Within r2SCAN+D3(BJ), SnMgO<sub>2</sub> (space group Imma) is found to have a theoretical density of 4.463 g/cc, an average distance from each atom to its closest neighbor of 2.040 Å, an a-axis length of 5.461 Å, a unit cell dimension b of 5.524 Å, a unit-cell edge length c of 8.634 Å and an average distance from the Mg site to its 4 nearest neighbors of 1.989 Å.
GaCuKF<sub>6</sub> (space group C2) was studied in DFT (PBEsol), where its R at 589 nm equals 4.261 %, its RI at 589 nm equals 1.520, its k at 589 nm equals 0.001, its RI at 193 nm equals 1.595 and its k at 193 nm equals 0.105.
Within PET-OMat-S (machine-learned potential), Mn<sub>4</sub>Pt<sub>7</sub> (space group P-1) (remark: not the ground state) is found to have a lowest zone-centre optic mode frequency (negative when imaginary) of 57.94 1/cm.
CuMgP (space group P4/nmm) was studied in PET-OMat-S (machine-learned potential), where its c<sub>44</sub> equals 53.81 GPa, its Poisson's ratio (Voigt–Reuss–Hill average) equals 0.289, its speed of sound (longitudinal, polycrystalline) equals 5.952 km s⁻¹, its polycrystalline shear wave velocity equals 3.243 km s⁻¹ and its Debye temperature derived from elastic moduli equals 434.8 K.